First-principles data

Compound, Space group, System, Method, Remark, Result
rutile-structured TiO2 with Ti-site Ge substitution (4 in 8 f.u.), -, "single quasirandom supercell with Cm symmetry at zero stress, a ≤ b along the ideal rutile axes", DFT-LDA, "the same calculation in r2SCAN+rVV10 missed its lab check; the cell is polar, so this may be a frozen ferroelectric's response; undoped rutile TiO2 comes out much too soft", frequency of the a-polarised soft phonon 76 cm-1; soft phonon frequency for polarization along b 76 cm-1; soft phonon frequency for polarization along c 171 cm-1; fractional soft-mode contribution to ε_ion along a 0.27; relative contribution of the soft mode to the lattice dielectric constant along b 0.27; proportion of the ionic dielectric response along c arising from the soft phonon 0.15
gas-phase reaction Hf(iBu)Cl3 → HfHCl3 + Me2C=CH2, -, -, transition-state theory on r2SCAN-D4//PBE0-D3(BJ), not checked against measurements; the saddle lies below the separated products, log10 of the high-pressure-limit rate constant in s⁻¹ at 200 °C 1.7; log10 of the high-pressure-limit rate constant in s⁻¹ at 300 °C 3.7; log10 of the high-pressure-limit rate constant in s⁻¹ at 400 °C 5.2
InAs, -, "Te_As defect, charge +1, defect conc. 1E20 cm-3, w/o free-carrier scattering", HSE06 (partly with r2SCAN force constants) + T-matrix and Boltzmann transport, the same calculation in r2SCAN missed its lab check on dopants that give free carriers; the defect's scattering is probably a little low, phononic thermal conductivity kph at 200 K 29.0 W/m-K; phononic thermal conductivity kph at 400 K 14.8 W/m-K; phononic thermal conductivity kph at 600 K 9.65 W/m-K
a-SiO2 with OH coverage of 4.1 nm⁻², -, "Si atom (in a molecule with no bond to the surface; bonded to C and 3 Cl) of intact adsorbed Si(nPr)Cl3, at a coverage of 0.69/nm²", HSE06 ΔSCF on r2SCAN+rVV10 geometries, "not checked against measurements; one small patch, and a learned potential made the glass; the surface is metastable, as it has a lower form", core-level Si 2p3/2 binding-energy shift (relative to Si bonded to C and 3 Cl in gaseous Si(nPr)Cl3) -0.37 eV
Si substituting for Mo at the (112)[1-10] symmetric tilt grain boundary in C11b MoSi2, -, 4.89 solute atoms per nm², LAK + Landauer transport, "the same calculation in r2SCAN missed its lab check on pure metals' clean boundaries; may not be converged; sensitive to the cell, as the crystal has few channels", impurity-induced excess boundary resistance (resistance × area) -7.9 fΩ m²; areal resistance 8.43 fΩ m²; mean reflection coefficient for electrons 49.5 %; Landauer conductance per unit cross-sectional area 0.05873 ×10¹⁵ S/m²
reaction Ir(MeCp)(chd)* → Ir(cyclo[C(CH2)CHCHCHCH])(chd)* + H* on Ir(111) precovered with 1.2 (MeCp) per nm², -, "1.61 nm² cell, chd: 1,3-cyclohexadiene", r2SCAN+rVV10//rev-vdW-DF2, the same calculation in rev-vdW-DF2 missed its lab check on clean surfaces' barriers, "intrinsic activation energy of the surface step, from the adsorbed reactant 0.61 eV"
"Ir(CH2CCH2)(CO)3* → Ir(CO)3* + CH2CCH2* step on the Si-terminated IrSi(011) surface, indexed with b < a < c", -, -, rev-vdW-DF2, this method puts whole depositions too far uphill, energy of reaction with all species adsorbed separately -0.14 eV
gallium-doped wurtzite Al0.75Sc0.25N (8.33% of cation sites), -, "single-domain (0001) epitaxial film, 0% biaxial strain, alloy modeled by one Al32Sc12Ga4N48 SQS", r2SCAN+rVV10, -, "frozen-ion piezoelectric stress coefficient e33 -0.55 C m⁻²; internal-strain contribution to the piezoelectric constant e33 2.67 C m⁻²; elastic stiffness coefficient C33, clamped-ion contribution 390 GPa"
bare (110)-oriented molybdenum surface, -, "surface Mo atom (bonded to 10 Mo, and to F of the adsorbate; level with the adsorbate-free surface's top heavy atom; one of 9 alike) beside reacted MoF6 (split into F4Mo (on Mo) and 2 × F (on Mo)), at a coverage of 0.89/nm²", r2SCAN ΔSCF on r2SCAN+rVV10 geometries, "its lab check passed, but had no case like this; other products may be lower", molybdenum 3d5/2 electron binding energy below the Fermi level after calibration against a single experimental peak 227.78 eV; Mo 3d5/2 binding energy shift relative to the substrate peak -0.11 eV; ΔBE_initial(Mo 3d5/2) vs. substrate peak 0.07 eV; final-state (screening) contribution to the Mo 3d5/2 binding energy shift from the substrate line -0.18 eV
gas-phase reaction Si(CH3)2(N(CH3)2)2 + Si(NH2)4 → Si(CH3)2(N(CH3)2)(NHSi(NH2)3) + HN(CH3)2, -, second reactant: a molecular model of an amino group; surface modeled: silicon nitride, ωB97X-D3(BJ), -, molar activation entropy from infinitely separated reactants along the singlet reaction path at 1 bar and 298 K -204.0 J/(mol K); change in zero-point energy on going from the free reactants to the singlet transition state 6.5 kJ mol⁻¹
gas-phase reaction La(Me-amd)3 + H2O → La(OH)(Me-amd)2 + HMe-amd, -, "Me-amd: N,N'-dimethylacetamidinato", transition-state theory on ωB97M(2)//PBE0-D3(BJ), not checked against measurements; the saddle lies below the separated products; the reactants first form a complex; the barrier from the reactants' complex may be much higher, log10 of the rate per molecule in s⁻¹ at a co-reactant partial pressure of 100 Pa and 200 °C 6.9; log10 of the rate per molecule in s⁻¹ at a co-reactant partial pressure of 100 Pa and 300 °C 5.9; log10 of the rate per molecule in s⁻¹ at a co-reactant partial pressure of 100 Pa and 400 °C 5.0
low-density amorphous InGaZnO4 (4.75 g/cm³), -, O vacancy (charge +2), r2SCAN meta-GGA, "not checked against measurements; a learned potential made the glass; without the cell's charged background, about 0.2 eV higher per unit of positive charge; with the core hole its sign may differ; some sites aren't minima in HSE06; some sites include a lasting rearrangement of the glass", "initial-state O 1s BE shift (avg. over O within 4 Å of the defect vs. same atoms without it, avg. of 31 sites) 0.28 eV; initial-state O 1s core-electron binding energy shift (ΔCEBE) from the same atoms in the defect-free host, averaged over O within 4 Å of the defect, minimum of 31 sites sampled -0.05 eV; initial-state O 1s binding energy shift (averaged over O atoms within 4 Å of the defect, relative to the same atoms in the defect-free structure, maximum of 31 sites) 0.68 eV"
a-In-Ga-O (In:Ga = 1:5) containing an O_i defect, -, "at a site where it rests at charge 0 as a peroxide ion, with O bonded to Ga at 1.94 Å, Ga at 1.95 Å, and O bonded to Ga at 1.94 Å, Fermi level at the conduction band minimum, against ½O2", DD-PBE0, "a learned potential made the glass; not checked against measurements, and a related check on crystals missed; a single hole may be bound too weakly; one site in one model", "defect formation energy, q = -1 -0.08 eV"
gaseous WO(C2H5)F3, -, -, ωB97X-D3(BJ), -, electric dipole moment 2.52 D
NiSi, "Pnma, #62", "suspended 1.09 nm diameter [100]-oriented nanowire, 40 atoms per unit cell, composition Ni20Si20, T = 300 K, transport along the wire axis, projected onto atomic spheres", r2SCAN meta-GGA, partly reconstructed from the ideal cut, fraction of the ballistic conductance carried by undercoordinated atoms 72.0 %
monoclinic HfO2, "P21/c, #14", "Si_Hf–Vac_O pair, charge -1, spin 1/2, on the O site with 3 Hf at a mean 2.08 Å, about C1 symmetry, nucleus: O with 1 Si at 1.74 Å and 2 Hf at 2.09 to 2.13 Å, 1.74 Å from the atom with the most spin", PBEsol on HSE06 geometries, "the sign means little, as η is near 1", ¹⁷O CQ -2.41 MHz